DFT results

Q: What does LAK on r²SCAN geometries give for a Zn atom (bonded to 4 O; 3.89 Å from the defect) at an O vacancy holding one H (charge +1; as H on metal; the missing O was bonded to 2 In, 1 Ga and 1 Zn; nearest metals Ga at 2.0 Å, In at 2.3 Å, Zn at 2.3 Å, In at 2.4 Å and Zn at 3.3 Å) in InGaZnO4 with an amorphous structure (remark: such values missed their lab check; a learned potential made the glass; the sign means little, as η is near 1)?
A: The ⁶⁷Zn C_Q is -22.2 MHz.